DFT results

## isolated H⁰–Ni⁰ atom pair, collision: head-on, energy: CM frame, electronic state: lowest found
scalar-relativistic Hartree-Fock results
remark: not checked against measurements
distance of closest approach at 1000 eV: 0.1568 angstrom
distance of closest approach at 3000 eV: 0.0782 angstrom